Simulation summary

AlB3P4 [Pmm2] | HSEsol | computed band gap: 0.5 eV
Ga2NbSc [Pmm2] | PBEsol | computed band gap: 0.0 eV
HfZrO3Te, sheet | HSE06@PBE | computed band gap: 1.5 eV
pyrite-type CdSe2 [Pa-3], +1% biaxial strain in the (001) plane | HSE06@PBE | computed band gap: 1.5 eV